Computed values

Within RPBE on rescaled rev-vdW-DF2 geometries, interstitial nitrogen just below the Al/Ni-terminated (110) surface of NiAl (the most weakly bound atom of an adsorbed layer of 10.0 N atoms/nm² (7 per cell), with the others left on the surface, most stable site 2.15 to 4.3 Å deep) (remark: the same calculation in rev-vdW-DF2 missed its lab check on pure metals; the layer reconstructs the surface, and other reconstructions may be lower; reference state: metastable, as a structure with a displaced host atom lies over 1 eV lower) is found to have an energy relative to N on the surface of 1.09 eV.